[r2SCAN + T-matrix and Boltzmann transport] tetragonal rutile SnO2, substitutional vanadium on the tin site, defects of charge +1 at 1×10²⁰ cm⁻³, no scattering by free electrons or holes, mean over crystal directions (remark: this method missed its lab check on dopants that give free carriers; the defect's scattering is probably a little low; the change in the bonds probably reaches beyond the atoms calculated): relative reduction in κph (300 K) = 23 %, Δ(1/κ) at room temperature = 6.2 m K/kW
[B2GP-PLYP-D3(BJ)//ωB97X-D3(BJ)] process e⁻ + Sc(SH)3 → Sc(SH)2⁻ + SH (DEA, gas phase) (remark: not checked against measurements): thermodynamic threshold energy at 0 K = 2.56 eV
[LAK on r2SCAN geometries] amorphous InGaZnO_x (In/Ga/Zn molar ratio 1/3/6), O atom (bonded to 2 Ga and 2 Zn; 3.01 Å from the defect) at an O vacancy holding one H (charge -1; as H on metal; the missing O was bonded to 1 In and 2 Zn; nearest metals Zn at 1.8 Å, In at 2.1 Å, Zn at 2.8 Å, Zn at 2.8 Å and Zn at 3.0 Å) (remark: such values missed their lab check; a learned potential made the glass; it may ionize in a larger cell; metals trap two of the electrons, and in HSE06 such forms are almost never as stable as charge +1): ¹⁷O quadrupolar coupling constant C_Q = 1.85 MHz
[optB88-vdW//r2SCAN+rVV10] bare Ru(0001), full inhibitor layer of 1-hexyne (bound by BuCCH → C6H9* + ½ H2), 1.57 nm² cell, 6.3 molecules per nm² (remark: r2SCAN+rVV10 missed its lab check on layers' densities and losses): layer-averaged reaction energy per molecule = -2.31 eV, reaction energy of putting back the most weakly held molecule = -1.79 eV
[HSE06 on r2SCAN+rVV10 geometries] monoclinic (P21/c) HfO2 with Al on 6.25% of the cation sites and Ta on 6.25% of the cation sites, stress-free, one quasi-random Hf28Al2Ta2O64 cell (remark: not checked against measurements): calculated band gap Eg (counting any defect levels) = 5.2 eV
[ωB97M-V//ωB97X-D3(BJ)] the gas-phase dissociation MoF3Cl3⁺ → MoF2Cl3⁺ + F (remark: not checked against measurements): D(0 K) = 1.69 eV
[r2SCAN+rVV10//rev-vdW-DF2] the reaction TiCl4* + SiH3* → TiCl3* + SiH3Cl* on Si-terminated C49-TiSi2(021) (axes a < c < b) (remark: the same calculation in rev-vdW-DF2 missed its lab check; a lower minimum lies just before the saddle; DFT didn't follow the whole path): barrier height from the separately adsorbed reactants = 0.83 eV
[r2SCAN-D4/SMD//B3LYP-D4 with no outer waters] the aqueous conversion of [CuF2(OH)(H2O)]⁻ (square planar, doublet) to [CuF2(OH)]⁻ (T-shaped, doublet), balanced by liquid water (remark: not checked against measurements): standard-state Gibbs free energy change (25 °C) = 20.3 kJ mol⁻¹
[DFT (r2SCAN)] O vacancy with added H and OH near the interface of HfO2/SiO2 on Si0.75Ge0.25(001) strained to Si, 0.1 Å from SiO2/Si0.75Ge0.25 interface 1 on the upper (001) face of Si0.75Ge0.25, within the amorphous SiO2 (remark: one site in one model; this method missed its lab check): Si-H bond distance, charge state 0 = 1.492 Å, ωe of the Si-H stretch, charge state 0 = 2128 cm⁻¹, anharmonic ν(Si-H), q = 0 = 2045 cm⁻¹, harmonic Si-D bond-stretching wavenumber, charge state q = 0 = 1531 cm⁻¹, anharmonic Si–D stretching-mode wavenumber (q = 0) = 1488 cm⁻¹
[HISS] an interstitial O2 molecule in amorphous Ga-Zn oxide (Ga:Zn = 2:1), at a site beside a void where it rests at charge 0 as a triplet O2 molecule, with O bonded to no metal, and O bonded to no metal (remark: a learned potential made the glass; not checked against measurements, and a related check on crystals missed; one site in one model): effective correlation energy U = -0.06 eV
[ωB97M-V//ωB97X-D3(BJ)] the reactant complex of the gas-phase reaction MoCl5 + Si(OCH3)(OSiH3)3 → Mo(CH3O)Cl4 + SiCl(OSiH3)3, doublet; second reactant: a molecular model of a methoxy group; surface modeled: silica (remark: not checked against measurements): enthalpy minus the summed enthalpies of the isolated reactants, all at 298 K = -66.1 kJ mol⁻¹
[PBE0-D3(BJ)//ωB97X-D3(BJ)] gas-phase ion-pair formation e⁻ + Ni(MeCp)H → NiH⁺ + MeCp⁻ + e⁻ (remark: not checked against measurements): thermodynamic threshold energy at 0 K = 9.69 eV
[PBE0-D3(BJ)/SMD//B3LYP-D4] the aqueous cleavage of the Ge-O bond of GeF3-OGe(OH)3 (a cluster model of GeO2) by H2O2 (keeping its O-O bond), 3 further explicit waters, etchant at 1 mol/L, associative path (remark: this method missed its lab check; no saddle was found, so a constrained structure stands in for it; in ωB97M-V/SMD it lies below a neighboring minimum, so is no barrier from that side): ΔG‡(TS1) vs. separated reactants (Ge–O formation, 25 °C) = 21.0 kJ mol⁻¹
[HSE06 on r2SCAN geometries] a-InGaZnO4 model prepared by cooling at 270 K/ps, O atom (bonded to 1 In and 2 Ga; 3.43 Å from the defect) at an O vacancy (charge 0; the missing O was bonded to 1 In and 2 Ga; nearest metals Ga at 1.7 Å, In at 2.0 Å, Ga at 2.1 Å, Ga at 3.0 Å and Zn at 3.3 Å) (remark: such values missed their lab check; a learned potential made the glass): ¹⁷O quadrupolar coupling constant C_Q = 4.86 MHz
[DFT (PBEsol)] Sn_5 adsorbed on pristine β-Mo2N(001), most stable isomer not lying flat on the surface: min. d(Sn–Sn), intracluster = 2.83 Å, shortest adsorbate–N(surface) distance = 2.49 Å, sum of the Bader charges of the cluster atoms = -0.13 e, Σm_Hirshfeld over the cluster atoms (spin only) = 0.0 Bohr magnetons, adhesion energy relative to the free cluster frozen in its supported geometry (positive = bound) = 10.79 eV
[transition-state theory on HSE06-D3(BJ)//r2SCAN+rVV10] Cl/Si(100)-(2×1) with Cl-Si-Si-Cl dimers, etch step (*Si)2(*SiCl)SiCl + Br2(g) → (*Si)2SiBrCl + *SiBrCl (Br2 breaking the Si-Si dimer bond), simulation box with 1.18 nm² in-plane area (remark: r2SCAN+rVV10 missed its lab check on barriers; a lower path may exist): log10 reaction rate (s⁻¹ per free site, from gas, 1 Torr, 25 °C) = -7.2, log10 reaction rate (s⁻¹ per free site, from gas, 1 Torr, 250 °C) = -3.2, log10 reaction rate (s⁻¹ per free site, from gas, 1 Torr, 600 °C) = -1.0, log10 k (k in s⁻¹, reaction from the adsorbed state, 25 °C) = -0.7, log10 k (k in s⁻¹, reaction from the adsorbed state, 250 °C) = 4.8, log10 k (k in s⁻¹, reaction from the adsorbed state, 600 °C) = 7.7